Computed values

MoF2 adsorbed on Mo(110) precovered with 6.2 I per nm², 1.12 nm² cell by optB88-vdW//rev-vdW-DF2 (remark: the same calculation in rev-vdW-DF2 missed its lab check on clean surfaces) => formation energy w.r.t. Mo(s) + HF(g) + H2(g) -0.82 eV, ΔΔE_ads vs. clean surface (positive = weaker binding) 1.35 eV